Compound	Case	Theory	Remark	Result
OH-covered wurtzite ZnO(0001) with 5.6 bridging OH groups per nm²	reaction O-H* + InCp → O-In* + CpH (first ligand exchange), 1.08 nm² simulation cell	r2SCAN+rVV10	the polar slab has an unscreened field	change in activation energy on including ZPE, with the adsorbed state as the initial state -0.07 eV; zero-point correction to ETS, with the separated reactants as the zero of energy -0.04 eV; change in the reaction energy on including ZPE, for separated reactants going to separated products -0.01 eV
α-cristobalite SiO2(101) with 4.9 NH2 per nm²	etch step (*O)SiF3 + HF(g) + H2O(g) → *OH + H2O(g) + SiF4(g) (HF breaking the last Si-O back bond, with H2O as the proton's relay; once the site has reacted with 2 HF), 1.63 nm² cell	r2SCAN+rVV10	a proton is already shared or passed in the adsorbed state; the saddle covers only a later part of the step; the surface is metastable, as it has a lower form	ΔE_ZPE, adsorbed reactant to TS 0.03 eV
otherwise clean (101̄0)-oriented InN surface	reaction In(CH3)2* → InCH3* + CH3* (decomposition of an adsorbed fragment; the group's CH3 moves to a surface In atom that is three or more bonds from its site, and its In atom bonds to a surface N atom that is two bonds from its site) at two bonded surface atoms (In-H and N-In(CH3)2), 1.61 nm² simulation cell	r2SCAN+rVV10	the surface rearranged as it relaxed	zero-point contribution to the forward activation energy, from the start of the path 0.00 eV
hydroxylated rutile SnO₂(110) with 4.7 on-top OH and 4.7 bridging OH per square nanometre	reaction O-H* + O-SnI3* → (O)2SnI2* + HI (later ligand exchange; following O-H* + SnI4 → O-SnI3* + HI; the grafted Sn is bonded to one O and one OH of the surface), 1.29 nm² simulation cell	r2SCAN+rVV10	sensitive to the slab's thickness; the saddle may be that of another motion	zero-point vibrational energy correction to the barrier height -0.13 eV
hydroxylated monoclinic HfO₂(1̄11), with 2.3 terminal OH and 2.3 bridging OH per nm²	reaction O-SiH(NMe2)2* + H2O → O-SiH(NMe2)(OH)* + HNMe2 (co-reactant's ligand exchange; following O-H* + SiH(NMe2)3 → O-SiH(NMe2)2* + HNMe2; the grafted Si is bonded to one O of the surface), computational cell spanning 1.31 nm^2	r2SCAN+rVV10	-	change in zero-point energy from the adsorbed initial state to the transition state -0.06 eV; ΔZPE‡ relative to the separated reactants 0.06 eV; ZPE correction to the pre-reaction adsorption energy 0.12 eV; reaction zero-point energy change ΔZPE (infinitely separated reactants to infinitely separated products) 0.11 eV
NH₂/NH-terminated a-Si₃N₄ (4.3 NH₂ nm⁻², 4.3 NH nm⁻²)	etch step (*N)3Si(OH) + H2O(g) → (*N)2Si(OH)2 + *NH (H2O breaking the Si-N back bond, with a neighbouring group of the surface as the proton's relay), cleavage of the 1.73 Å bond of the Si initially coordinated by O at 1.65 Å and N at 1.73, 1.78 and 1.79 Å, cell area 1.16 nm²	r2SCAN+rVV10	one patch of a glass that a learned potential made; one site of one small amorphous model; the surface is metastable, as it has a lower form	ΔE_ZPE, adsorbed reactant to TS -0.06 eV; ZPE correction to ETS (referenced to the separated reactants) 0.08 eV; zero-point energy correction to the adsorption energy prior to reaction 0.14 eV
Ge(110), with one H on each top Ge atom	etch step (*Ge)(*GeH)2Ge(CH3) + H2O(g) → (*Ge)(*GeH)Ge(CH3)(OH) + *GeH2 (H2O breaking the Ge-Ge chain bond), 1.36 nm² cell	r2SCAN+rVV10	the saddle covers only part of the step	ΔE_ZPE, adsorbed reactant to TS -0.06 eV; ZPE correction to ETS (referenced to the separated reactants) -0.03 eV
six-coordinate site of α-AlF₃(011̄2)	ligand transfer F* + B(CH3)3 → CH3* + BF(CH3)2, which hands CH3 to a top Al atom (originally bonded to 6 F), in-plane supercell area: 1.92 nm2	r2SCAN+rVV10	the saddle may be that of another motion	ZPE(TS) − ZPE(adsorbed state) -0.04 eV; ZPE(TS) − ZPE(separated reactants) 0.04 eV
clean (110) surface of AlSb	reaction Sb(CH3)3(g) → Sb(CH3)2* + CH3* (dissociative adsorption; Sb(CH3)2 goes to the Sb atom and CH3 to the Al atom) at two bonded surface atoms (bare Al and bare Sb), 1.61 nm² simulation cell	r2SCAN+rVV10	-	change in activation energy on including ZPE, with the adsorbed state as the initial state -0.08 eV; zero-point correction to ETS, with the separated reactants as the zero of energy -0.02 eV; ZPE correction to the adsorption energy of the unreacted adsorbed state 0.06 eV; zero-point vibrational contribution to the energy of reaction, with the separated reactants as the zero of energy and the product as the final state 0.02 eV
H-covered Si₀.₅Ge₀.₅(100) surface (2×1, 1 H on each dimer atom)	etch step (*Ge)2(*SiH)Ge• + SF4(g) → (*Ge)2(*SiH)GeF + SF3(g) (the dangling bond taking F from SF4), lateral cell size: 1.22 nm²	r2SCAN+rVV10	one random arrangement of the alloy	ΔE_ZPE, adsorbed reactant to TS -0.04 eV; ZPE correction to ETS (referenced to the separated reactants) -0.04 eV; zero-point energy correction to the adsorption energy prior to reaction -0.01 eV
bare Ti(0001)	etch step CH3Cl(g) → CH3 (on 3 Ti) + Cl (on 3 Ti) (CH3Cl breaking its C-Cl bond), 1.19 nm² cell	r2SCAN+rVV10	r2SCAN+rVV10's magnetism here may be an artefact; the saddle may be that of another motion	ZPE(TS) − ZPE(adsorbed state) -0.01 eV; ZPE(TS) − ZPE(separated reactants) 0.01 eV
Si(100)-(2×1) passivated with one H per dimer atom (two per dimer)	etch step (*Si)Si(OH)3 + H2O(g) + H2O(g) → *SiH + H2O(g) + Si(OH)4(g) (H2O breaking the last Si-Si back bond, with a second H2O as the proton's relay; once the site has reacted with 2 H2O), in-plane supercell area: 1.18 nm2	r2SCAN+rVV10	the saddle may be that of another motion	ZPE(TS) − ZPE(adsorbed state) -0.06 eV; ZPE(TS) − ZPE(separated reactants) 0.15 eV